Simulation summary

BaLaAu4(11-20) surface (space group P6/mmm, hexagonal), 4.8 Å film by r²SCAN+SOC (remark: doubtful) => density of states within about 0.2 eV of the Fermi level 0.472 states/eV per atom
FeCo4Ni8 (space group C2/m), (100) surface, 11.6 Å film by r²SCAN => computed band gap 0.0 eV
In6GaBi2, film with its surfaces parallel to the (001) planes, about 8 Å thick (on the ordered crystal's own axes), with Sn for the outermost In by HSE06 => computed band gap 0.0 eV
V6AlGe (space group Pm-3, cubic), As-on-Ge substitution, 1 in 4 by r²SCAN+rVV10 => density of states within about 0.4 eV of the Fermi level 1.166 states/eV per atom, spin polarisation near the Fermi level -15.95 %, net spin moment of the cell 8.4 μB, largest spin moment on one atom 0.299 μB
NpS(001) surface (space group Fm-3m, cubic), 10.8 Å film by r²SCAN => density of states within about 0.2 eV of the Fermi level 0.973 states/eV per atom, spin polarisation near the Fermi level 52.75 %, largest spin moment on one atom 4.050 μB
Sc8Fe2InGa5 (space group I4/mmm) by r²SCAN+rVV10 => density of states within about 0.4 eV of the Fermi level 0.398 states/eV per atom
Zr2V3Cr (space group R-3m, rhombohedral) by r²SCAN+SOC => density of states within about 0.4 eV of the Fermi level 1.309 states/eV per atom
Bi2Sb4S4Te5, two-dimensional (2D) nanosheet by HSE06 => ionization energy 5.4 eV